Calculated properties

1. nickel (110), 8.7 Å film: DFT-PBEsol mean density of states in a window of roughly ±0.2 eV centred on EF 1.942 states/eV per atom, spin polarization near EF -80.92 %, largest on-site spin moment 0.771 μ_B
2. CoPt (R-3m), (11-20) surface, 6.6 Å film: DFT (LDA) mean density of states in a window of roughly ±0.2 eV centred on EF 1.326 states/eV per atom, spin polarization near EF -59.37 %, largest on-site spin moment 1.920 μ_B